[r2SCAN+U] K2V3O8 fresnoite: B/G ratio = 2.18, vl = 4.84 km s⁻¹, shear sound velocity = 2.58 km s⁻¹, average elastic wave velocity vm = 2.88 km s⁻¹, Debye temperature = 341 K, κ_min = 0.88 W m⁻¹ K⁻¹
[r2SCAN] Li4TaN3 in Ibca, orthorhombic: B/G ratio = 1.35, vl = 5.97 km s⁻¹, shear sound velocity = 3.65 km s⁻¹, average elastic wave velocity vm = 4.03 km s⁻¹, Debye temperature = 549 K, κ_min = 1.5 W m⁻¹ K⁻¹
[r2SCAN] Pd7ZnSb2 in I4/mmm (remark: metallic, and in good metals electrons carry most of the heat): B/G ratio = 3.54, vl = 4.43 km s⁻¹, shear sound velocity = 2.01 km s⁻¹, average elastic wave velocity vm = 2.26 km s⁻¹, Debye temperature = 260 K, κ_min = 0.70 W m⁻¹ K⁻¹
[r2SCAN+U] CaNiH3BP2O10 in C2/c: B/G ratio = 1.59, vl = 6.86 km s⁻¹, shear sound velocity = 4.01 km s⁻¹, average elastic wave velocity vm = 4.45 km s⁻¹, Debye temperature = 620 K, κ_min = 1.8 W m⁻¹ K⁻¹
[r2SCAN] Y3Al3Si2 in Cmcm (remark: metallic, and in good metals electrons carry most of the heat): B/G ratio = 1.52, vl = 6.18 km s⁻¹, shear sound velocity = 3.66 km s⁻¹, average elastic wave velocity vm = 4.05 km s⁻¹, Debye temperature = 434 K, κ_min = 0.97 W m⁻¹ K⁻¹
[r2SCAN] Y3Zn2Al3 in Cmcm, orthorhombic (remark: metallic, and in good metals electrons carry most of the heat): B/G ratio = 1.40, vl = 5.61 km s⁻¹, shear sound velocity = 3.40 km s⁻¹, average elastic wave velocity vm = 3.76 km s⁻¹, Debye temperature = 402 K, κ_min = 0.89 W m⁻¹ K⁻¹
[r2SCAN] Ca2AgRuO6 in R3: B/G ratio = 2.55, vl = 5.53 km s⁻¹, shear sound velocity = 2.81 km s⁻¹, average elastic wave velocity vm = 3.14 km s⁻¹, Debye temperature = 403 K, κ_min = 1.1 W m⁻¹ K⁻¹
[r2SCAN+U] Fe3OF5 in C2/m, monoclinic: B/G ratio = 2.85, vl = 6.39 km s⁻¹, shear sound velocity = 3.12 km s⁻¹, average elastic wave velocity vm = 3.51 km s⁻¹, Debye temperature = 459 K, κ_min = 1.4 W m⁻¹ K⁻¹
[r2SCAN] KAl(SeO4)2 in P-3, trigonal: B/G ratio = 1.08, vl = 4.26 km s⁻¹, shear sound velocity = 2.74 km s⁻¹, average elastic wave velocity vm = 3.01 km s⁻¹, Debye temperature = 371 K, κ_min = 0.93 W m⁻¹ K⁻¹
[r2SCAN] SrPdIn3 in I4mm (remark: metallic, and in good metals electrons carry most of the heat): B/G ratio = 2.93, vl = 3.46 km s⁻¹, shear sound velocity = 1.68 km s⁻¹, average elastic wave velocity vm = 1.88 km s⁻¹, Debye temperature = 190 K, κ_min = 0.44 W m⁻¹ K⁻¹
[r2SCAN] Sc2FeRuRh4B2 in P4/mbm, tetragonal (remark: metallic, and in good metals electrons carry most of the heat): B/G ratio = 1.92, vl = 6.52 km s⁻¹, shear sound velocity = 3.62 km s⁻¹, average elastic wave velocity vm = 4.03 km s⁻¹, Debye temperature = 509 K, κ_min = 1.4 W m⁻¹ K⁻¹
[r2SCAN] BaRh2Ge4S6 in Pbca, orthorhombic: B/G ratio = 1.61, vl = 5.26 km s⁻¹, shear sound velocity = 3.07 km s⁻¹, average elastic wave velocity vm = 3.40 km s⁻¹, Debye temperature = 373 K, κ_min = 0.86 W m⁻¹ K⁻¹
[r2SCAN] Ca4Rh3H12 in Im-3m, cubic (remark: metallic, and in good metals electrons carry most of the heat): B/G ratio = 1.79, vl = 5.95 km s⁻¹, shear sound velocity = 3.37 km s⁻¹, average elastic wave velocity vm = 3.75 km s⁻¹, Debye temperature = 517 K, κ_min = 1.5 W m⁻¹ K⁻¹
[r2SCAN] ZrRh2Ir in P4/mmm, tetragonal (remark: metallic, and in good metals electrons carry most of the heat): B/G ratio = 1.85, vl = 5.68 km s⁻¹, shear sound velocity = 3.18 km s⁻¹, average elastic wave velocity vm = 3.54 km s⁻¹, Debye temperature = 425 K, κ_min = 1.1 W m⁻¹ K⁻¹
[r2SCAN] DyCoSi in Pnma, orthorhombic (remark: metallic, and in good metals electrons carry most of the heat): B/G ratio = 1.55, vl = 4.62 km s⁻¹, shear sound velocity = 2.72 km s⁻¹, average elastic wave velocity vm = 3.02 km s⁻¹, Debye temperature = 353 K, κ_min = 0.86 W m⁻¹ K⁻¹
[r2SCAN] Zr4C2P in Cmcm (remark: metallic, and in good metals electrons carry most of the heat): B/G ratio = 1.62, vl = 7.14 km s⁻¹, shear sound velocity = 4.16 km s⁻¹, average elastic wave velocity vm = 4.61 km s⁻¹, Debye temperature = 547 K, κ_min = 1.4 W m⁻¹ K⁻¹
[r2SCAN] La4Y3ScS8 in R-3m, rhombohedral (remark: metallic, and in good metals electrons carry most of the heat): B/G ratio = 1.97, vl = 5.46 km s⁻¹, shear sound velocity = 3.00 km s⁻¹, average elastic wave velocity vm = 3.35 km s⁻¹, Debye temperature = 352 K, κ_min = 0.79 W m⁻¹ K⁻¹
[r2SCAN+rVV10] W3MoSe4S4 in P3m1, trigonal: B/G ratio = 1.39, vl = 3.74 km s⁻¹, shear sound velocity = 2.27 km s⁻¹, average elastic wave velocity vm = 2.50 km s⁻¹, Debye temperature = 278 K, κ_min = 0.64 W m⁻¹ K⁻¹
[r2SCAN+rVV10] CaY2Te4 in Imma, orthorhombic: B/G ratio = 1.50, vl = 3.75 km s⁻¹, shear sound velocity = 2.22 km s⁻¹, average elastic wave velocity vm = 2.46 km s⁻¹, Debye temperature = 226 K, κ_min = 0.43 W m⁻¹ K⁻¹
[r2SCAN] AgMgPt2O6 in Cmmm, orthorhombic: B/G ratio = 4.62, vl = 5.17 km s⁻¹, shear sound velocity = 2.12 km s⁻¹, average elastic wave velocity vm = 2.40 km s⁻¹, Debye temperature = 317 K, κ_min = 1.0 W m⁻¹ K⁻¹
[r2SCAN] Sc4CNS2 in P2/m, monoclinic (remark: metallic, and in good metals electrons carry most of the heat): B/G ratio = 1.37, vl = 8.53 km s⁻¹, shear sound velocity = 5.19 km s⁻¹, average elastic wave velocity vm = 5.73 km s⁻¹, Debye temperature = 696 K, κ_min = 1.8 W m⁻¹ K⁻¹
[r2SCAN] Sc2HfP in Cmcm, orthorhombic (remark: metallic, and in good metals electrons carry most of the heat): B/G ratio = 1.52, vl = 5.39 km s⁻¹, shear sound velocity = 3.19 km s⁻¹, average elastic wave velocity vm = 3.54 km s⁻¹, Debye temperature = 390 K, κ_min = 0.90 W m⁻¹ K⁻¹
[r2SCAN+U] Mn5OF11 in P1: B/G ratio = 1.40, vl = 4.08 km s⁻¹, shear sound velocity = 2.46 km s⁻¹, average elastic wave velocity vm = 2.72 km s⁻¹, Debye temperature = 342 K, κ_min = 0.89 W m⁻¹ K⁻¹
[r2SCAN+U] Sr3Cr(BO3)3 in R-3, rhombohedral: B/G ratio = 1.87, vl = 6.30 km s⁻¹, shear sound velocity = 3.52 km s⁻¹, average elastic wave velocity vm = 3.92 km s⁻¹, Debye temperature = 514 K, κ_min = 1.4 W m⁻¹ K⁻¹